Computed values

Within HSE06 on r2SCAN geometries, an In atom (neighbours O at 2.12, 2.17, 2.21, 2.28 and 2.39 Å; H at 1.95 Å; nearest metal Ga at 3.07 Å; 1.95 Å from the defect) at an O vacancy holding two H (charge +1; as two H on metals; the missing O was bonded to 1 In and 3 Zn; nearest metals Zn at 1.8 Å, In at 2.0 Å, Zn at 2.1 Å, Zn at 3.0 Å and Zn at 3.1 Å) in low-density amorphous InGaZnO4 (4.75 g/cm³) (remark: a learned potential made the glass; the structure isn't a minimum in HSE06; this method's Ga and In couplings were 30 to 70% too small in two measured radicals; the isotropic part lacks core polarization; this form is never the stable one in HSE06) is found to have an isotropic ¹¹⁵In hyperfine coupling of 184 MHz, a principal ¹¹⁵In hyperfine value (smallest in size) of 172 MHz, a principal ¹¹⁵In hyperfine value (middle in size) of 172 MHz and a principal ¹¹⁵In hyperfine value (largest in size) of 208 MHz.